Computed values

Ag2ZnSnTe4 (space group I-4) | r2SCAN | κ_L along a at room temperature (BTE, r2SCAN) 1.70 W/m-K | lattice thermal conductivity along the b axis at room temperature (BTE, r2SCAN) 1.70 W/m-K | lattice contribution to the c-axis thermal conductivity at room temperature from Boltzmann transport theory at the r2SCAN level 1.66 W/m-K | Λ_50 at room temperature (phonon BTE, r2SCAN) 109.8 nm | directionally averaged lattice thermal conductivity κ_l at room temperature for a monoisotopic composition (Peierls–Boltzmann equation, r2SCAN) 1.69 W/m-K | Γ_4ph/Γ_total of heat-carrying phonons at room temperature (r2SCAN, BTE) 26.1 %